Computed values

Si [Fd-3m, No. 227], substitutional Tl on the Si site at the 30° Shockley partial dislocation, Burgers vector 1/6⟨112⟩, line along ⟨110⟩, glide plane (111), core structure: glide set, with its core atoms paired along the line, one defect per 15.4 Å of line | r2SCAN meta-GGA (remark: this method missed its lab check) | defect–dislocation interaction energy, attraction counted as positive, Fermi energy 0.14 eV above the valence band edge 0.71 eV | defect–dislocation interaction energy, attraction counted as positive, Fermi energy 0.73 eV above the valence band edge 0.52 eV